{"compound": "beta-Ga2O3", "space_group": "C2/m", "system": "Mg-Fe pair (Mg_Ga–Fe_Ga), charge +1, spin 3/2, on the Ga site with 6 O at a mean 2.00 Å and the Ga site with 6 O at a mean 2.00 Å, about C1 symmetry, nucleus: Fe with 6 O at 1.75 to 1.98 Å, part of the defect and with the most spin", "method": "r2SCAN on HSE06 geometries", "remark": "transition-metal guests' couplings missed their lab check; the ground state is unsure; the orbital term is left out, and may be large", "isotropic component of the ⁵⁷Fe A tensor [MHz]": -12.2, "axial component T of the ⁵⁷Fe hyperfine tensor (A∥ = a_iso + 2T) [MHz]": 0.38}
{"compound": "wurtzite GaN", "space_group": "P6_3mc", "system": "Fe-F pair (Fe_Ga–F_N), charge +1, spin 2, about Cs symmetry, nucleus: Fe with 3 N at 1.94 to 1.95 Å, part of the defect and with the most spin", "method": "hybrid DFT (HSE06)", "remark": "transition-metal guests' couplings missed their lab check; the orbital term is left out, and may be large", "isotropic component of the ⁵⁷Fe A tensor [MHz]": -16.8, "axial component T of the ⁵⁷Fe hyperfine tensor (A∥ = a_iso + 2T) [MHz]": -5.11}
{"compound": "hexagonal La2O3", "space_group": "P-3m1", "system": "Fe incorporated on the La sublattice (Fe_La), charge +2, spin 7/2, about Cs symmetry, nucleus: Fe with 4 O at 1.91 Å, part of the defect and with the most spin", "method": "PBEsol on HSE06 geometries", "remark": "transition-metal guests' couplings missed their lab check; not a gapped ground state in this method; the orbital term is left out, and may be large", "isotropic component of the ⁵⁷Fe A tensor [MHz]": -9.32, "axial component T of the ⁵⁷Fe hyperfine tensor (A∥ = a_iso + 2T) [MHz]": -0.06}
{"compound": "MgO", "space_group": "Fm-3m", "system": "Fe incorporated on the Mg sublattice (Fe_Mg), charge +2, spin 2, about D4h symmetry, nucleus: Fe with 6 O at 1.90 to 2.09 Å, part of the defect and with the most spin", "method": "DD-PBE0 on HSE06 geometries", "remark": "transition-metal guests' couplings missed their lab check; the orbital term is left out, and may be large", "isotropic component of the ⁵⁷Fe A tensor [MHz]": -16.5, "axial component T of the ⁵⁷Fe hyperfine tensor (A∥ = a_iso + 2T) [MHz]": 2.93}